Calculated properties

Within HSE, Mg₄Zn₃CdSe₈ (space group #5) is found to have a unit-cell edge length a of 8.315 Å, a b-axis length of 11.74 Å, a unit-cell parameter c of 8.320 Å, a density of 4.242 g/cm³, an average distance from each atom to its closest neighbor of 2.508 Å and a lattice parameter β (conventional cell) of 90.00 °.

InSn2TaO6 (space group Fm-3m) was studied in r²SCAN, where its cell volume per atom equals 14 Å^3/atom.